Simulation summary

| Crystal | Symmetry | Case | Functional | Ionisation energy [eV] |
|---|---|---|---|---|
| PbTe2 | Pa-3 | (001) surface, 11.4 Å film | r2SCAN+rVV10 | 4.39 |
| LiTlZnSe2 (110) surface | No. 12 | 11.6 Å film | GGA-PBEsol | 5.28 |
| Cu2ZnSiSSe3 | Cm | (010) surface, 3.8 Å film | LDA | 5.55 |
| Ga2TeS | C2/m | sheet, 2 layers | rVV10 | 5.33 |
| ordered In0.5Al0.5N (010) surface | No. 33 | 10.0 Å film | LDA | 5.85 |
| CsRbY2Se4 (11-20) surface | No. 187 | 8.4 Å film | N12-SX | 4.69 |
| CsBH4 | - | thin (001)-oriented layer, about 14 Å thick (on the ordered crystal's own axes), with F for the outermost H | GGA-PBEsol | 6.19 |
| SrZn2F6 | C2/m | (010) surface, 6.0 Å film | HSE | 8.71 |
| anticotunnite Li2S (010) surface | - | 5.6 Å film | r²SCAN | 5.37 |
| CdBiS2Cl (010) surface | No. 12 | 7.9 Å film | r2SCAN+D3(BJ) | 6.40 |
| Ga2AlPAs2 | Imm2 | (010) surface, 17.8 Å film | r²SCAN | 5.41 |
| Sc3MoN4 (010) surface | No. 13 | 12.4 Å film | r²SCAN | 2.02 |